DFT results

## RbCdInBr6 (P312)
PBEsol+D3(BJ) results
remark: doubtful: it relaxed to a cell whose proportions differ from the given one's by over 8%
atomic volume: 33.2 Å3/atom

## ordered In<sub>0.25</sub>Ga<sub>0.5</sub>Al<sub>0.25</sub>P (No. 82)
r²SCAN+D4 results
atomic volume: 21.4 Å3/atom